| compound | symmetry | case | functional | remark | result |
|---|---|---|---|---|---|
| CrPd6In | P4/mmm | neutral In-on-Cr antisite, 32-atom cell | MVS | - | density of states within about 0.4 eV of the Fermi level 0.816 states/eV per atom; spin polarisation near the Fermi level 10.33 %; net spin moment of the cell 3.38 μB; largest spin moment on one atom 3.529 μB |
| Y4BiAs2Se | P2/m | neutral Bi interstitial, 32-atom cell | DFT-r2SCAN | - | density of states within about 0.4 eV of the Fermi level 0.252 states/eV per atom |
| monoclinic Au-Ag-In compound Au3Ag2In | P2/m, no. 10 | - | optB88-vdW | - | density of states within about 0.4 eV of the Fermi level 0.297 states/eV per atom |
| inverse spinel ferroferric oxide | - | Si-for-O substitution, dopant: Si, 6.25% | DFT-r2SCAN | doubtful: the run may have ended in a false, metastable or unconverged electronic or spin state | density of states within about 0.4 eV of the Fermi level 0.512 states/eV per atom; spin polarisation near the Fermi level -73.71 %; net spin moment of the cell 52 μB; largest spin moment on one atom 3.934 μB |
| Hf3Co | Cmcm | neutral Hf vacancy (14-fold site), 24-atom cell | DFT-r2SCAN | - | density of states within about 0.4 eV of the Fermi level 1.080 states/eV per atom |
| trigonal Sc-Ni-In compound Sc3Ni8In | P3m1, no. 156 | - | MS0 | - | density of states within about 0.4 eV of the Fermi level 0.815 states/eV per atom |
| tetragonal Nb2Zr2CN | P4mm, no. 99 | Hf-for-Zr substitution (next to 1 N), dopant: Hf, 5.56% | r²SCAN+SOC | - | density of states within about 0.4 eV of the Fermi level 0.628 states/eV per atom |
| triclinic Sn2Si4C3Ge3 | P1, no. 1 | neutral Si on the Sn site (next to 1 C), supercell of 24 atoms | r²SCAN+SOC | - | density of states within about 0.4 eV of the Fermi level 0.138 states/eV per atom |